Simulation summary

Zn3V2O8 [Cmce] by r²SCAN -> ρ_calc 4.91 g/cm³, energy relative to competing phases 0 meV atom⁻¹, cohesive energy of the solid 4.96 eV atom⁻¹; vs experiment: density = 5000 kg/m³, or 5 g/cm³
Li2NiTiO4 [No. 10] by r2SCAN+U -> ρ_calc 4.27 g/cm³, energy relative to competing phases 38 meV atom⁻¹
Sc5Sb2Se [No. 62] by r2SCAN+rVV10 -> ρ_calc 5.24 g/cm³, energy relative to competing phases 10 meV atom⁻¹, cohesive energy of the solid 4.81 eV atom⁻¹, electronic DOS g(E_F) 0.67 per eV per atom
BiRhTe [No. 198] by r2SCAN+rVV10 -> ρ_calc 10.45 g/cm³, energy relative to competing phases -80 meV atom⁻¹, cohesive energy of the solid 4.06 eV atom⁻¹; vs experiment: BiRhTe (pyrite type): density = 10.61 g/cm³ (298 K, X-ray density)